Computed values

Zr2PdGe2(100) (P4/mbm), 13.2 Å film | SevenNet-l3i5 (machine-learned potential) | surface energy per unit area: 1.50 J m⁻²
PtAg2Cu5 (Cm) | r2SCAN | mean density of states in a window of roughly ±0.4 eV centred on EF: 0.308 states/eV per atom
Rh5Ni4(101) (I4/mmm), 13.2 Å film | HSE06 (remark: doubtful: it includes the strain energy of another functional's geometry) | surface energy per unit area: 1.85 J m⁻²
Ti4Mo4C3N5 (P3m1), W(Mo) center (site 2 of 4), 8.33% W | r2SCAN | unit cell dimension a: 2.923 Å | c: 21.85 Å | mean dopant-site bond length (CN = 6): 2.196 Å | atomic volume change ΔΩ/Ω0: -0.003 %
BaSrCaAg3O6 (Cm) | LAK | mean density of states in a window of roughly ±0.4 eV centred on EF: 0.155 states/eV per atom
PdAgZn2 (Fm-3m) | r2SCAN+SOC | mean density of states in a window of roughly ±0.4 eV centred on EF: 0.297 states/eV per atom
Ca2Pt7CuP3 (I-4m2), neutral H(i) center, 26-atom cell | PBEsol | mean density of states in a window of roughly ±0.4 eV centred on EF: 0.434 states/eV per atom
cobalt monogermanide (CoGe) (Pnma), (100) surface, 10.7 Å film | BEEF-vdW | net magnetic moment μ: 0.43 μ_B/atom